First-principles data

Ti2Fe3Sb2 [R3m] (no spin) was studied in r2SCAN+rVV10, where its crystal density equals 8.23 g cm⁻³ and its E_coh equals 4.56 eV per atom.